Calculated properties

amorphous indium gallium zinc oxide with an atomic ratio of In:Ga:Zn = 2:2:1, O atom (bonded to 1 In, 1 Ga and 1 Zn at 1.87 to 2.19 Å), quenched structure 4, no defects by r2SCAN meta-GGA (remark: such values missed their lab check; a learned potential made the glass) => ¹⁷O NMR quadrupolar coupling parameter C_Q 4.29 MHz, quadrupolar asymmetry parameter η_Q 0.79
amorphous In-Zn oxide (In:Zn = 1:1), O atom (bonded to 3 In and 1 Zn; 2.77 Å from the defect) at interstitial H (charge -1; as H on metal; nearest metals In at 1.8 Å, Zn at 2.3 Å, Zn at 2.7 Å, Zn at 2.9 Å and Zn at 3.0 Å) by r2SCAN meta-GGA (remark: such values missed their lab check; a learned potential made the glass; usually not the lowest form at this charge; includes a lasting rearrangement of the glass) => ¹⁷O NMR quadrupolar coupling parameter C_Q 2.01 MHz, quadrupolar asymmetry parameter η_Q 0.23
a-In-Zn-O (cation ratio In:Zn = 5:1), O atom (bonded to 3 In at 2.07 to 2.22 Å), quenched structure 2, no defects by LAK on r²SCAN geometries (remark: such values missed their lab check; a learned potential made the glass) => ¹⁷O NMR quadrupolar coupling parameter C_Q 3.84 MHz
amorphous indium gallium zinc oxide with an atomic ratio of In:Ga:Zn = 10:1:1, O atom (bonded to 4 In at 2.09 to 2.38 Å), quenched structure 4, no defects by r2SCAN meta-GGA (remark: such values missed their lab check; a learned potential made the glass) => ¹⁷O NMR quadrupolar coupling parameter C_Q -1.39 MHz, quadrupolar asymmetry parameter η_Q 0.75
amorphous InGaZnO4 of low density (4.75 g/cm³), O atom (bonded to 1 In, 1 Ga and 1 Zn; 3.05 Å from the defect) at interstitial H (charge -1; as H on metal; nearest metals Zn at 1.6 Å, In at 2.5 Å, Zn at 2.7 Å, Zn at 3.0 Å and In at 3.1 Å) by r2SCAN meta-GGA (remark: such values missed their lab check; a learned potential made the glass; usually not the lowest form at this charge; includes a lasting rearrangement of the glass) => ¹⁷O NMR quadrupolar coupling parameter C_Q 4.40 MHz, quadrupolar asymmetry parameter η_Q 0.86
amorphous In-Zn oxide (In:Zn = 2:1), O atom (bonded to 2 In and 1 Zn; 2.77 Å from the defect) at an O vacancy holding one H (charge -1; as H on metal; the missing O was bonded to 3 In and 1 Zn; nearest metals In at 1.8 Å, In at 2.0 Å, Zn at 2.1 Å, In at 3.2 Å and In at 3.4 Å) by HSE06 on r²SCAN geometries (remark: such values missed their lab check; a learned potential made the glass; it may ionize in a larger cell; metals trap two of the electrons, and in HSE06 such forms are almost never as stable as charge +1; includes a lasting rearrangement of the glass) => ¹⁷O NMR quadrupolar coupling parameter C_Q 5.23 MHz
amorphous indium gallium zinc oxide with an atomic ratio of In:Ga:Zn = 1:3:2, O atom (bonded to 1 In, 1 Ga and 1 Zn; 2.86 Å from the defect) at interstitial H (charge +1; as a hydroxyl; nearest metals Zn at 2.4 Å, Zn at 2.5 Å, In at 2.6 Å, Ga at 2.6 Å and In at 2.7 Å) by HSE06 on r²SCAN geometries (remark: such values missed their lab check; a learned potential made the glass) => ¹⁷O NMR quadrupolar coupling parameter C_Q 5.54 MHz
amorphous indium gallium zinc oxide with an atomic ratio of In:Ga:Zn = 2:1:2, O atom (bonded to 2 In, 1 Ga and 1 Zn; to 2 In and 1 Ga without the defect; 3.84 Å from the defect) at interstitial H (charge -1; as a hydroxyl; nearest metals Ga at 2.3 Å, In at 2.4 Å, Zn at 2.7 Å, In at 2.7 Å and Zn at 2.8 Å) by r2SCAN meta-GGA (remark: such values missed their lab check; a learned potential made the glass; it may ionize in a larger cell; metals trap two of the electrons, and in HSE06 such forms are almost never as stable as charge +1; the sign means little, as η is near 1) => ¹⁷O NMR quadrupolar coupling parameter C_Q -1.95 MHz, quadrupolar asymmetry parameter η_Q 0.90
a-In-Ga-O (cation ratio In:Ga = 1:1), O atom (bonded to 3 In and 1 Ga at 1.90 to 2.39 Å), quenched structure 4, no defects by r2SCAN meta-GGA (remark: such values missed their lab check; a learned potential made the glass) => ¹⁷O NMR quadrupolar coupling parameter C_Q 3.66 MHz, quadrupolar asymmetry parameter η_Q 0.37
a-In-Ga-O (cation ratio In:Ga = 3:1), O atom (bonded to 1 In and 2 Ga; 1.32 Å from the defect) at interstitial H (charge -1; as a hydroxyl; nearest metals Ga at 2.5 Å, Ga at 2.5 Å, In at 2.5 Å, In at 2.6 Å and In at 2.7 Å) by HSE06 on r²SCAN geometries (remark: such values missed their lab check; a learned potential made the glass; metals trap two of the electrons, and in HSE06 such forms are almost never as stable as charge +1) => ¹⁷O NMR quadrupolar coupling parameter C_Q -3.56 MHz
amorphous indium gallium zinc oxide with an atomic ratio of In:Ga:Zn = 3:2:1, O atom (bonded to 1 In, 1 Ga and 2 Zn; 2.99 Å from the defect) at an O vacancy holding one H (charge -1; as H on metal; the missing O was bonded to 2 In and 2 Ga; nearest metals Ga at 2.0 Å, In at 2.1 Å, In at 2.2 Å, Ga at 2.2 Å and In at 3.5 Å) by r2SCAN meta-GGA (remark: such values missed their lab check; a learned potential made the glass; metals trap two of the electrons, and in HSE06 such forms are almost never as stable as charge +1) => ¹⁷O NMR quadrupolar coupling parameter C_Q -3.61 MHz, quadrupolar asymmetry parameter η_Q 0.88
amorphous In2O3 (a-In2O3), O atom (bonded to 4 In; 2.87 Å from the defect) at an O vacancy holding two H (charge 0; as two H on metals; the missing O was bonded to 4 In; nearest metals In at 2.0 Å, In at 2.1 Å, In at 2.9 Å, In at 3.2 Å and In at 3.6 Å) by HSE06 on r²SCAN geometries (remark: such values missed their lab check; a learned potential made the glass; the structure isn't a minimum in HSE06) => ¹⁷O NMR quadrupolar coupling parameter C_Q 2.26 MHz
amorphous In-Ga-Zn oxide (In:Ga:Zn = 1:2:1), O atom (bonded to 2 Ga and 2 Zn at 1.81 to 2.32 Å), defect-free, quenched sample 2 by HSE06 on r²SCAN geometries (remark: such values missed their lab check; a learned potential made the glass) => ¹⁷O NMR quadrupolar coupling parameter C_Q 4.12 MHz
amorphous In-Ga-Zn oxide (In:Ga:Zn = 1:1:4), O atom (bonded to 1 In and 3 Zn at 2.02 to 2.11 Å), defect-free, quenched sample 1 by LAK on r²SCAN geometries (remark: such values missed their lab check; a learned potential made the glass) => ¹⁷O NMR quadrupolar coupling parameter C_Q -3.25 MHz
a-In-Ga-O (cation ratio In:Ga = 1:5), O atom (bonded to 1 In and 2 Ga; 2.95 Å from the defect) (the lower in coupling of 2 such) at an O vacancy holding two H (charge 0; as two H on metals; the missing O was bonded to 3 Ga; nearest metals Ga at 2.0 Å, Ga at 2.0 Å, Ga at 2.5 Å, Ga at 3.2 Å and Ga at 3.6 Å) by r2SCAN meta-GGA (remark: such values missed their lab check; a learned potential made the glass; the sign means little, as η is near 1) => ¹⁷O NMR quadrupolar coupling parameter C_Q 4.27 MHz, quadrupolar asymmetry parameter η_Q 0.95
a-Ga-Zn-O (cation ratio Ga:Zn = 1:1), O atom (of a hydroxyl; neighbours Ga at 1.91 Å (which has 5 O), Zn at 1.97 Å (3 O); H at 0.970 Å; 0.97 Å from the defect) at interstitial H (charge -1; as a hydroxyl; nearest metals Ga at 2.4 Å, Zn at 2.4 Å, Zn at 2.7 Å, Zn at 3.1 Å and Zn at 3.2 Å) by LAK on r²SCAN geometries (remark: such values missed their lab check; a learned potential made the glass; metals trap two of the electrons, and in HSE06 such forms are almost never as stable as charge +1; includes a lasting rearrangement of the glass; the sign means little, as η is near 1) => ¹⁷O NMR quadrupolar coupling parameter C_Q 6.83 MHz, quadrupolar asymmetry parameter η_Q 0.99